Formula & Space group & Case & Theory & Result & experiment \\
\hline
InAs & - & - & DFT-r2SCAN & atomization energy per atom 3.02 eV per atom & cohesive energy 3.1 eV per atom (298 K) \\
OsO$_{4}$ & C2/c & - & DFT-PBEsol & heat of formation -0.99 eV per atom & formation enthalpy -394.1 kJ/mol \\
demicheleite-(I) (BiSI) & Pnma & on the r2SCAN+rVV10 structure & r2SCAN0 & computed energy band gap 3.32 eV & optical gap 1.56 eV (light polarised E parallel to c) \\
Ni2TaAl & Fm-3m & - & rVV10 & heat of formation -0.45 eV per atom & - \\